DFT results

AuCu3-type USn<sub>3</sub>
functional: r2SCAN
mean Bader charge on uranium atoms: 1.28 e
mean Bader charge on tin atoms: -0.43 e

FePd14Zn (space group Amm2)
functional: r2SCAN
volume per atom: 14.7 Å³ per atom

C<sub>10</sub>H<sub>18</sub>N<sub>2</sub>S<sub>2</sub> (space group C2/c)
functional: r2SCAN+rVV10
occupation n_2p per C atom: 2.8
C 2p-band center vs. VBM (occupied states): -5.59 eV
occupation n_1s per H atom: 0.7
H 1s-band center vs. VBM (occupied states): -5.50 eV
occupation n_2p per N atom: 3.1
N 2p-band center vs. VBM (occupied states): -5.88 eV

Hf3Au2Al (space group Fd-3m)
functional: r2SCAN
intraband plasma frequency: 1.96 eV
v<sub>F</sub>,rms: 2.31 ×10⁵ m/s
ρ<sub>0</sub> × λ: 31.5 ×10⁻¹⁶ Ω m²

RbCeAuSe<sub>3</sub> (space group Cmcm)
functional: HSE06
calculated E<sub>gap</sub>: 1.38 eV

K<sub>2</sub>SnF<sub>6</sub> (space group P4<sub>2</sub>/mnm)
functional: r2SCAN shifted to the HSE06 gap
zero-frequency electronic refractive index: 1.36
optical dielectric constant: 1.85
real refractive index (589 nm): 1.36
optical anisotropy Δn in the long-wavelength limit: 0.010
birefringence value (Δn) at λ = 589 nm: 0.010
Abbe no.: 94

Tl<sub>2</sub>NbCl<sub>6</sub> (space group I4/mmm)
functional: r2SCAN+rVV10
occupation n_6s per Tl atom: 2.0
Tl 6s-band center vs. VBM (occupied states): -4.97 eV
occupation n_6p per Tl atom: 0.7
occupation n_4d per Nb atom: 3.5
occupation n_3p per Cl atom: 5.4
Cl 3p-band center vs. VBM (occupied states): -3.99 eV

Zr<sub>2</sub>Ti<sub>4</sub>Zn<sub>3</sub>N<sub>3</sub> (space group C2/c)
functional: r2SCAN
average Bader volume of Zr: 15.3 Å³
average Bader volume of Ti: 9.8 Å³
average Bader volume of Zn: 19.3 Å³
average Bader volume of N: 11.5 Å³